Relaxed structures from a DFT study of an O vacancy in a stack of amorphous Al2O3 between W(110) electrodes with 6.2 more O per nm²

They can include metastable forms and reference structures, such as a clean host or a free molecule. Learned potentials proposed many of the starting structures, and made any amorphous part.

A periodic cell (Al66O112W80), relaxed in r2SCAN:
258
Lattice="10.3903 0 0 -0.9665 10.9352 0 0.2203 -0.4904 27.9733" pbc="T T T"
W 0.167 5.732 0
W 5.208 6.962 0.031
W 5.045 9.61 0.005
W 3.16 2.235 0.128
W 0.54 2.86 0.054
W 5.668 4.171 0.081
W 2.665 7.651 0.071
W 6.55 8.006 2.144
W 8.963 10.073 2.135
W 4.618 0.485 2.2
W 1.971 1.175 2.229
W 9.665 1.887 2.181
W 7.048 2.534 2.212
W 4.354 3.237 2.235
W 1.694 3.943 2.186
W 9.428 4.623 2.163
W 6.783 5.266 2.189
W 1.457 6.668 2.193
W 9.212 7.345 2.168
W 1.227 9.394 2.174
W 6.287 10.725 2.153
W 4.119 5.963 2.251
W 3.882 8.695 2.253
W 0.736 0.157 4.431
W 8.484 0.838 4.428
W 0.497 2.897 4.443
W 8.222 3.585 4.443
W 0.246 5.63 4.428
W 7.99 6.309 4.415
W 0.002 8.374 4.422
W 7.743 9.045 4.4
W 5.086 9.723 4.435
W 5.81 1.522 4.454
W 3.157 2.195 4.458
W 5.586 4.253 4.466
W 2.915 4.941 4.457
W 5.338 6.978 4.456
W 2.659 7.683 4.463
W 2.42 10.409 4.476
W 9.204 7.348 6.625
W 6.527 8.016 6.631
W 6.299 10.776 6.63
W 4.617 0.506 6.735
W 9.68 1.889 6.691
W 7.054 2.559 6.685
W 4.358 3.227 6.7
W 1.681 3.917 6.668
W 9.441 4.621 6.691
W 6.789 5.279 6.744
W 4.116 5.974 6.707
W 1.461 6.645 6.664
W 3.856 8.707 6.708
W 1.236 9.411 6.722
W 8.959 10.108 6.672
W 1.955 1.176 6.752
W 7.799 9.107 8.748
W 3.148 2.22 8.85
W 2.83 4.886 8.845
W -0.064 8.329 8.769
W 5.264 9.744 8.784
W 8.454 0.985 8.896
W 5.743 1.552 8.914
W 5.609 4.161 8.885
W 0.142 5.723 8.902
W 7.981 6.452 8.888
W 5.329 7.115 8.898
W 2.57 7.684 8.939
W 0.737 0.219 9.045
W 0.489 2.868 9.004
W 8.227 3.686 9.002
W 2.393 10.306 9.124
O 4.443 5.25 10.138
O 6.787 0.45 10.247
O 1.799 6.04 10.171
O 9.282 9.482 10.21
O 2.141 3.462 10.283
O 4.204 1.171 10.444
O 10.017 1.377 10.443
O -0.305 4.216 10.357
O 6.754 6.638 10.43
O 2.005 -0.173 10.59
O 7.047 3.852 10.57
O 2.688 8.89 10.85
Al 4.401 8.384 10.993
Al 1.096 4.36 11.636
Al 6.924 -0.023 11.919
Al 4.286 5.335 11.87
Al 1.247 9.578 11.929
Al 8.791 9.618 11.924
O 8.624 -0.03 12.196
Al 4.066 1.087 12.237
Al 6.869 6.881 12.217
O 4.936 6.964 12.183
O 8.273 8.005 12.21
O 5.317 9.311 12.218
Al 9.779 1.54 12.314
Al 7.238 3.957 12.413
O 0.798 2.755 12.512
O 5.384 4.199 12.534
O 0.745 7.94 12.472
O 2.717 5.258 12.605
O 7.995 5.564 12.636
O 8.327 2.543 12.716
O 0.34 5.548 12.731
Al 9.476 6.756 12.789
O 5.753 0.868 12.925
O -0.273 10.306 12.858
O 2.424 10.512 12.95
O 3.499 2.517 13.156
Al 1.788 6.688 13.193
Al 5.01 8.232 13.669
O 3.236 8.031 13.83
Al 1.849 2.531 13.884
Al 4.925 3.401 14.098
O 6.457 7.261 14.085
O 9.866 1.165 14.189
O 6.783 3.651 14.302
Al 8.383 2.118 14.501
O 9.316 7.325 14.518
Al 2.496 9.513 14.461
Al 0.701 -0.125 14.716
Al 5.754 0.352 14.676
O 5.376 9.575 14.835
O 2.035 1.091 14.879
O 1.562 6.515 15.04
O 0.887 9.238 15.036
O 4.857 1.919 15.217
O 1.467 3.673 15.222
O 4.112 4.51 15.326
Al 7.735 7.331 15.292
O 7.173 1.157 15.44
O 8.955 3.461 15.535
Al 2.431 5.093 15.59
Al 0.295 7.673 15.587
O 3.302 10.574 15.618
Al 7.503 4.415 15.727
Al 3.344 1.106 16.076
Al 0.072 3.554 16.411
O 7.926 5.962 16.366
O 7.381 8.67 16.407
O -0.775 10.529 16.425
Al 5.686 9.135 16.545
Al 6.124 2.039 16.703
O 6.274 3.782 16.766
Al 4.616 4.28 17.144
O 9.803 7.772 17.149
O 0.215 5.108 17.249
O 4.521 8.009 17.157
O 2.858 5.211 17.334
Al 8.786 9.267 17.342
O 0.128 2.278 17.486
O 4.377 2.3 17.501
O 2.414 0.706 17.559
Al 0.519 0.687 17.926
O 5.387 10.223 17.929
Al 9.126 6.12 17.959
O 7.145 1.723 18.073
O 5.199 5.609 18.221
Al 3.797 6.763 18.188
O 2.444 8.268 18.378
O 8.28 10.522 18.462
Al 1.482 5.256 18.646
Al 3.909 9.332 18.613
O 8.222 4.57 18.673
Al 3.537 1.301 18.755
Al 7.673 0.245 18.908
O 7.846 6.947 19.104
Al 7.725 2.965 19.22
Al 6.651 5.393 19.267
O 0.233 6.423 19.309
Al 1.067 8.045 19.477
O 4.192 -0.131 19.609
O 2.909 6.076 19.608
O -0.015 9.35 19.644
O 0.977 1.066 19.741
O 6.1 3.596 19.748
O 0.928 4.073 19.84
O 4.594 8.244 19.93
O 3.324 2.552 19.954
O 8.511 1.658 20.065
Al 1.574 2.568 20.402
O 6.199 10.567 20.578
Al 0.899 -0.343 20.834
Al 4.839 3.14 20.939
Al -0.177 5.224 20.872
Al 7.877 7.152 20.885
O 6.5 5.99 21.005
Al 3.438 7.137 20.965
O 1.827 7.985 21.116
Al 5.543 9.068 21.242
Al 4.02 0.041 21.436
O 9.012 4.098 21.422
Al 8.355 0.667 21.478
O 9.466 6.811 21.542
O 3.929 4.465 21.799
O 9.822 -0.285 21.865
O 2.279 0.159 21.924
O 4.854 1.571 21.86
O 7.176 8.488 21.853
O 1.139 5.558 22.059
O 4.04 9.634 22.133
O 1.641 2.743 22.167
O 6.176 3.724 22.332
Al 5.393 5.475 22.352
Al 0.726 7.323 22.38
Al 2.312 4.363 22.517
Al 7.929 3.487 22.556
O 7.615 1.711 22.683
Al 8.484 9.155 23.112
O -0.103 8.674 23.202
Al 5.898 2.021 23.275
Al 1.513 1.327 23.393
Al 3.594 8.461 23.523
O 2.185 7.252 23.746
O 5.878 5.85 24.031
O 0 2.152 24.205
O 7.57 10.42 24.153
O 5.7 0.493 24.25
O 3.073 1.65 24.272
O 8.027 3.818 24.308
O 2.554 4.529 24.254
O 8.127 7.79 24.335
O 5.269 8.629 24.345
O 2.524 9.691 24.386
O 0.925 -0.069 24.451
O 5.273 3.13 24.623
O -0.113 5.341 24.67
Al 0.771 9.264 24.756
Al 5.936 10.264 24.826
Al 4.061 0.325 24.911
Al 9.704 3.626 24.934
Al 1.577 6.021 24.926
Al 6.492 7.308 24.896
Al 3.533 3.242 24.993
Al 9.743 0.578 25.093
Al 6.479 4.476 25.199
Al 9.197 6.709 25.368
O 0.395 7.603 25.567
O 7.624 5.852 25.843
O 8.656 1.581 26.176
O 5.116 4.881 26.531
O 8.77 10.201 26.548
O 6.863 -0.348 26.598
O 2.755 3.018 26.557
O 2.166 5.75 26.603
O 6.322 7.933 26.623
O 1.035 9.69 26.625
O 4.255 0.506 26.652
O 10.183 3.601 26.675
W 0.224 7.862 27.741
W 8.349 2.941 27.837
W 8.628 0.363 27.869
W 3.209 4.478 27.936
W 8.197 5.778 27.892
W 8.096 8.434 27.918
W 0.871 -0.224 27.967
W 5.94 1.016 27.955
W 2.644 9.777 27.959

A periodic cell (Al66O112W80), relaxed in r2SCAN:
258
Lattice="10.3903 0 0 -0.9665 10.9352 0 0.2203 -0.4904 27.9733" pbc="T T T"
W 0.652 0.264 -0.003
W 0.544 2.858 0.049
W 0.163 5.726 0.003
W 5.21 6.956 0.031
W 5.046 9.605 0.005
W 3.162 2.226 0.136
W 5.671 4.167 0.079
W 2.668 7.649 0.075
W 6.549 8.004 2.145
W 8.962 10.07 2.137
W 4.619 0.48 2.203
W 1.969 1.172 2.231
W 9.664 1.883 2.182
W 7.049 2.531 2.212
W 4.355 3.233 2.238
W 1.693 3.938 2.189
W 9.428 4.619 2.163
W 6.783 5.263 2.19
W 1.457 6.663 2.196
W 9.212 7.342 2.169
W 1.227 9.389 2.178
W 6.287 10.721 2.154
W 4.119 5.958 2.252
W 3.882 8.691 2.254
W 0.734 0.154 4.433
W 8.482 0.836 4.429
W 0.495 2.894 4.444
W 8.221 3.582 4.445
W 0.244 5.628 4.429
W 7.989 6.306 4.415
W 0 8.372 4.423
W 7.741 9.042 4.401
W 5.084 9.721 4.436
W 5.81 1.519 4.455
W 3.155 2.192 4.46
W 5.585 4.25 4.468
W 2.914 4.938 4.457
W 5.337 6.975 4.456
W 2.657 7.681 4.462
W 2.418 10.407 4.476
W 9.2 7.346 6.626
W 6.524 8.014 6.63
W 6.294 10.774 6.631
W 4.613 0.505 6.735
W 9.675 1.888 6.694
W 7.051 2.557 6.687
W 4.356 3.225 6.7
W 1.677 3.916 6.668
W 9.438 4.62 6.693
W 6.787 5.276 6.745
W 4.113 5.973 6.703
W 1.458 6.645 6.662
W 3.854 8.706 6.704
W 1.231 9.411 6.721
W 8.953 10.108 6.673
W 1.949 1.176 6.753
W 7.79 9.105 8.747
W 3.141 2.222 8.85
W 2.829 4.886 8.842
W -0.074 8.331 8.767
W 5.257 9.742 8.784
W 8.446 0.984 8.898
W 5.737 1.551 8.915
W 5.607 4.161 8.884
W 0.14 5.724 8.901
W 7.977 6.449 8.888
W 5.322 7.113 8.897
W 2.568 7.687 8.929
W 0.723 0.223 9.043
W 0.486 2.873 9.008
W 8.221 3.688 9.012
W 2.384 10.309 9.117
O 4.444 5.263 10.128
O 1.806 6.066 10.143
O 6.776 0.442 10.246
O 9.27 9.483 10.21
O 2.135 3.467 10.283
O 4.19 1.171 10.433
O 9.998 1.382 10.444
O -0.299 4.222 10.361
O 6.75 6.649 10.425
O 1.991 -0.17 10.576
O 7.054 3.851 10.577
O 2.67 8.888 10.835
Al 4.382 8.375 10.996
Al 1.096 4.342 11.663
Al 6.901 -0.018 11.926
Al 4.28 5.328 11.864
Al 1.223 9.576 11.911
Al 8.769 9.624 11.925
O 8.604 -0.02 12.199
Al 4.038 1.103 12.23
Al 6.856 6.887 12.218
O 4.929 6.958 12.176
O 8.262 8.009 12.216
O 5.304 9.309 12.204
Al 9.755 1.548 12.324
Al 7.221 3.964 12.439
O 0.785 2.738 12.518
O 5.37 4.174 12.513
O 0.731 7.938 12.47
O 2.694 5.258 12.556
O 7.983 5.569 12.623
O 0.327 5.544 12.734
O 8.302 2.549 12.755
Al 9.46 6.751 12.792
O -0.29 10.308 12.85
O 5.722 0.88 12.91
O 2.396 10.516 12.919
O 3.46 2.532 13.136
Al 1.783 6.685 13.186
Al 5.001 8.244 13.671
O 3.222 8.03 13.795
Al 1.832 2.485 13.901
Al 4.895 3.43 14.101
O 6.44 7.259 14.084
O 9.865 1.172 14.195
O 6.745 3.712 14.335
Al 2.468 9.506 14.418
Al 8.375 2.102 14.534
O 9.293 7.298 14.527
Al 0.697 -0.133 14.713
Al 5.711 0.385 14.663
O 5.4 9.609 14.799
O 2.041 1.061 14.913
O 1.551 6.51 15.036
O 0.87 9.229 15.026
O 4.791 1.978 15.21
O 1.434 3.652 15.204
O 4.119 4.702 15.217
Al 7.709 7.3 15.3
O 7.12 1.182 15.434
O 8.913 3.432 15.6
Al 2.381 5.071 15.598
Al 0.282 7.664 15.574
O 3.302 10.54 15.552
Al 7.454 4.373 15.803
Al 3.369 1.02 16.147
Al 0.063 3.541 16.428
O 7.887 5.939 16.394
O 7.364 8.649 16.41
O 9.549 10.522 16.387
Al 5.681 9.176 16.515
Al 6.072 1.996 16.761
O 6.118 3.783 16.813
Al 4.66 4.742 16.988
O 9.804 7.77 17.146
O 4.518 8.062 17.13
O 0.25 5.12 17.227
O 2.88 4.979 17.319
Al 8.767 9.254 17.32
O 4.525 1.607 17.527
O 0.106 2.286 17.531
O 2.303 0.618 17.573
Al 0.478 0.672 17.914
O 5.444 10.299 17.89
O 7.29 1.777 18.007
Al 9.186 6.135 17.972
O 5.3 5.792 18.258
O 2.536 8.366 18.494
O 8.33 10.514 18.479
Al 1.574 5.243 18.597
Al 4.061 7.077 18.562
Al 3.97 9.478 18.627
O 8.276 4.581 18.679
Al 3.445 1.141 18.797
Al 7.721 0.281 18.884
Al 7.777 2.975 19.194
O 7.938 6.943 19.15
Al 6.724 5.411 19.298
O 0.321 6.422 19.306
Al 1.148 8.064 19.532
O 2.961 6.064 19.587
O 4.174 -0.185 19.712
O 6.145 3.614 19.731
O 1.016 1.034 19.76
O 0.98 4.069 19.807
O 4.815 8.29 19.755
O -0.014 9.287 19.757
O 3.347 2.521 19.887
O 8.543 1.685 20.079
Al 1.601 2.557 20.366
O 7.198 -0.35 20.558
Al -0.077 5.215 20.835
Al 0.916 -0.355 20.876
Al 4.858 3.099 20.874
Al 7.953 7.146 20.922
O 6.571 5.987 21.039
O 1.838 7.953 21.189
Al 5.582 9.045 21.16
Al 3.085 6.627 21.278
Al 4.048 -0.006 21.502
Al 8.37 0.675 21.476
O 9.146 4.1 21.496
O 9.547 6.749 21.592
O 3.93 4.426 21.763
O 7.217 8.491 21.846
O 9.835 -0.26 21.9
O 4.865 1.562 21.857
O 1.407 5.593 21.935
O 2.301 0.132 21.976
O 1.639 2.695 22.146
O 4.103 9.573 22.117
O 6.204 3.719 22.315
Al 5.431 5.451 22.352
Al 0.694 7.36 22.424
Al 7.969 3.491 22.548
Al 2.347 4.241 22.566
O 7.635 1.716 22.685
Al 8.473 9.178 23.133
O -0.121 8.7 23.229
Al 5.917 2.022 23.265
Al 1.52 1.296 23.405
Al 3.613 8.45 23.505
O 2.172 7.243 23.744
O 5.901 5.832 24.034
O 5.703 0.483 24.236
O 0.017 2.15 24.208
O 7.568 10.425 24.171
O 3.083 1.653 24.278
O 8.044 3.817 24.306
O 2.569 4.505 24.273
O 8.131 7.79 24.34
O 5.272 8.608 24.351
O 2.535 9.683 24.369
O 0.932 -0.067 24.482
O 5.29 3.122 24.616
O -0.092 5.347 24.62
Al 0.778 9.269 24.782
Al 5.93 10.251 24.827
Al 4.07 0.319 24.91
Al 9.72 3.63 24.924
Al 1.583 6.024 24.947
Al 6.5 7.294 24.903
Al 3.562 3.229 25.033
Al 9.745 0.582 25.108
Al 6.499 4.464 25.208
Al 9.206 6.711 25.377
O 0.414 7.591 25.569
O 7.635 5.849 25.842
O 8.657 1.583 26.182
O 5.111 4.867 26.524
O 6.86 -0.353 26.597
O 4.256 0.502 26.65
O 2.742 3.007 26.573
O 2.173 5.74 26.609
O 6.326 7.927 26.626
O 1.04 9.69 26.627
O 8.768 10.197 26.554
O 10.195 3.607 26.663
W 8.352 2.943 27.834
W 0.232 7.856 27.76
W 8.629 0.363 27.874
W 3.211 4.475 27.946
W 8.197 5.778 27.895
W 8.101 8.436 27.918
W 5.942 1.012 27.957
W 2.646 9.774 27.962

A periodic cell (Al66O112W80), relaxed in HSE06:
258
Lattice="10.3903 0 0 -0.9665 10.9352 0 0.2203 -0.4904 27.9733" pbc="T T T"
W 0.649 0.258 0.007
W 0.168 5.718 0.003
W 5.218 6.965 0.045
W 5.048 9.605 0.013
W 3.171 2.234 0.14
W 0.548 2.859 0.064
W 5.679 4.173 0.092
W 2.669 7.641 0.08
W 8.97 10.072 2.137
W 4.629 0.485 2.204
W 1.981 1.175 2.231
W 9.672 1.888 2.185
W 7.061 2.537 2.216
W 4.36 3.237 2.239
W 1.7 3.944 2.192
W 9.439 4.628 2.166
W 6.791 5.265 2.193
W 1.462 6.667 2.195
W 9.218 7.344 2.173
W 6.556 8.008 2.151
W 1.236 9.395 2.178
W 6.293 10.724 2.158
W 4.125 5.962 2.251
W 3.887 8.694 2.257
W 0.744 0.155 4.427
W 8.493 0.838 4.427
W 0.505 2.898 4.442
W 8.226 3.587 4.446
W 0.251 5.631 4.429
W 8 6.309 4.416
W 0.006 8.374 4.42
W 7.748 9.045 4.402
W 5.091 9.725 4.434
W 5.818 1.523 4.456
W 3.164 2.195 4.456
W 5.594 4.255 4.468
W 2.922 4.941 4.457
W 5.345 6.977 4.459
W 2.664 7.686 4.461
W 2.425 10.409 4.477
W 9.213 7.35 6.623
W 6.534 8.017 6.624
W 6.304 10.775 6.628
W 4.626 0.51 6.73
W 1.964 1.181 6.749
W 9.683 1.891 6.684
W 7.059 2.561 6.678
W 4.366 3.229 6.698
W 1.688 3.924 6.661
W 9.444 4.623 6.696
W 6.798 5.281 6.747
W 4.12 5.98 6.7
W 1.467 6.648 6.655
W 3.861 8.71 6.704
W 1.244 9.415 6.716
W 8.964 10.111 6.665
W 7.812 9.098 8.733
W 3.15 2.228 8.833
W 2.84 4.889 8.836
W -0.063 8.336 8.758
W 5.278 9.748 8.773
W 8.451 0.999 8.889
W 5.745 1.549 8.906
W 5.615 4.166 8.878
W 0.16 5.733 8.886
W 7.979 6.477 8.898
W 5.339 7.123 8.887
W 2.577 7.692 8.931
W 0.734 0.222 9.033
W 0.492 2.873 8.993
W 8.224 3.666 8.997
W 2.395 10.308 9.118
O 4.446 5.249 10.124
O 1.81 6.046 10.142
O 6.783 0.438 10.224
O 9.29 9.494 10.185
O 2.131 3.471 10.254
O -0.309 4.227 10.323
O 4.204 1.167 10.418
O 10.025 1.391 10.42
O 6.749 6.641 10.422
O 2.005 -0.169 10.565
O 7.053 3.89 10.554
O 2.691 8.904 10.822
Al 4.405 8.384 10.983
Al 1.094 4.373 11.616
Al 6.92 -0.027 11.899
Al 4.286 5.343 11.856
Al 1.242 9.585 11.907
Al 8.791 9.634 11.9
O 8.622 -0.015 12.168
Al 4.064 1.09 12.218
Al 6.866 6.902 12.21
O 4.935 6.97 12.178
O 8.276 8.02 12.193
O 5.32 9.309 12.212
Al 9.771 1.557 12.298
Al 7.232 3.978 12.404
O 0.795 2.771 12.498
O 5.379 4.208 12.533
O 0.749 7.953 12.464
O 2.711 5.27 12.578
O 7.989 5.584 12.629
O 8.32 2.561 12.707
O 0.337 5.565 12.703
Al 9.471 6.771 12.775
O -0.278 10.317 12.839
O 5.747 0.86 12.907
O 2.415 10.519 12.927
O 3.496 2.518 13.143
Al 1.783 6.694 13.181
Al 5.004 8.239 13.663
O 3.23 8.04 13.816
Al 1.845 2.544 13.872
Al 4.919 3.409 14.096
O 6.457 7.278 14.074
O 9.859 1.175 14.166
O 6.778 3.666 14.299
Al 2.483 9.522 14.436
Al 8.373 2.127 14.488
O 9.308 7.33 14.505
Al 0.698 -0.111 14.698
Al 5.743 0.354 14.662
O 5.361 9.576 14.839
O 2.027 1.106 14.871
O 1.554 6.52 15.03
O 0.879 9.246 15.02
O 4.849 1.924 15.208
O 1.452 3.682 15.214
O 4.093 4.509 15.328
Al 7.731 7.33 15.284
O 7.16 1.165 15.422
O 8.944 3.451 15.543
Al 2.414 5.098 15.598
Al 0.285 7.682 15.57
O 3.289 10.583 15.592
Al 7.497 4.41 15.734
Al 3.337 1.109 16.07
Al 0.065 3.552 16.412
O 7.922 5.961 16.356
O 7.369 8.67 16.397
O -0.779 10.538 16.405
Al 5.672 9.129 16.546
Al 6.111 2.04 16.69
O 6.258 3.781 16.762
Al 4.604 4.283 17.141
O 9.789 7.776 17.133
O 4.517 8.005 17.173
O 0.209 5.103 17.257
O 2.85 5.217 17.339
Al 8.778 9.277 17.311
O 0.141 2.277 17.481
O 4.364 2.294 17.491
O 2.414 0.7 17.556
Al 0.521 0.687 17.922
O 5.386 10.211 17.935
Al 9.118 6.117 17.964
O 7.126 1.712 18.064
O 5.19 5.599 18.232
Al 3.794 6.762 18.205
O 2.451 8.265 18.403
O 8.286 10.524 18.445
Al 3.915 9.326 18.634
O 8.202 4.556 18.665
Al 1.476 5.258 18.655
Al 3.533 1.295 18.756
Al 7.674 0.24 18.905
O 7.843 6.923 19.12
Al 7.701 2.954 19.211
Al 6.644 5.383 19.278
O 0.23 6.423 19.31
Al 1.07 8.042 19.497
O 4.194 -0.131 19.616
O 2.905 6.074 19.619
O 0.983 1.069 19.744
O -0.004 9.349 19.664
O 6.093 3.589 19.762
O 0.937 4.073 19.854
O 4.596 8.237 19.945
O 3.33 2.541 19.963
O 8.487 1.644 20.053
Al 1.583 2.566 20.417
O 6.209 10.547 20.578
Al 0.899 -0.34 20.842
Al -0.172 5.215 20.889
Al 7.877 7.134 20.898
Al 4.838 3.135 20.956
O 6.493 5.982 21.019
Al 3.433 7.135 20.976
O 1.825 7.976 21.134
Al 5.546 9.057 21.255
Al 4.022 0.041 21.444
O 9.017 4.087 21.433
Al 8.351 0.659 21.474
O 9.47 6.798 21.55
O 3.933 4.463 21.815
O 9.819 -0.286 21.871
O 2.28 0.163 21.931
O 4.854 1.568 21.877
O 7.18 8.476 21.862
O 1.142 5.551 22.076
O 4.041 9.632 22.141
O 1.648 2.741 22.183
O 6.177 3.717 22.346
Al 5.401 5.459 22.375
Al 0.727 7.315 22.395
Al 2.316 4.36 22.536
Al 7.93 3.478 22.564
O 7.61 1.704 22.679
Al 8.484 9.148 23.127
O -0.108 8.663 23.217
Al 5.898 2.016 23.291
Al 1.519 1.32 23.412
Al 3.599 8.455 23.531
O 2.178 7.251 23.762
O 5.879 5.839 24.053
O 0.01 2.141 24.231
O 7.578 10.414 24.174
O 5.707 0.488 24.269
O 3.078 1.641 24.291
O 8.029 3.805 24.318
O 2.557 4.524 24.271
O 8.128 7.782 24.352
O 5.274 8.623 24.36
O 2.531 9.683 24.406
O 0.934 -0.081 24.466
O 5.271 3.126 24.638
O -0.114 5.329 24.695
Al 0.778 9.247 24.766
Al 5.942 10.257 24.843
Al 4.069 0.318 24.928
Al 1.572 6.017 24.944
Al 6.497 7.297 24.914
Al 3.533 3.235 25.013
Al 9.7 3.613 24.955
Al 9.756 0.569 25.117
Al 6.484 4.461 25.228
Al 9.198 6.702 25.39
O 0.399 7.59 25.585
O 7.619 5.85 25.857
O 8.663 1.572 26.195
O 6.869 -0.351 26.618
O 2.752 3.011 26.577
O 5.095 4.876 26.565
O 2.169 5.745 26.624
O 6.322 7.931 26.643
O 8.767 10.191 26.576
O 4.262 0.498 26.674
O 10.191 3.589 26.695
O 1.027 9.661 26.652
W 8.359 2.93 27.844
W 0.235 7.863 27.751
W 8.627 0.363 27.875
W 3.218 4.476 27.94
W 8.203 5.788 27.897
W 8.1 8.433 27.923
W 5.939 1.006 27.965
W 2.641 9.775 27.97
